crystal  symmetry  case  theory  result
rhombohedral LiLuS₂  R3̄m  -  HSE  shear modulus (Hill average) 33.33 GPa; Young's modulus (Hill average) 82.63 GPa; elastic constant C11 127.3 GPa; elastic constant C12 32.21 GPa; elastic constant C13 21.67 GPa; elastic constant C33 83.00 GPa
α-lithium oxide(311) surface  -  13.8 Å slab  DFT-LDA  ionization potential 4.55 eV
orthorhombic Hf₂ZrCo₄Si₄  Immm  neutral Si on the Co site, supercell size: 33 atoms  r²SCAN  density of states within about 0.4 eV of the Fermi level 0.508 states/eV per atom
Hf2ZnC  R-3m  neutral C vacancy, 28-atom cell, from the pure elements  PET-OMat-S (machine-learned potential)  formation energy 2.99 eV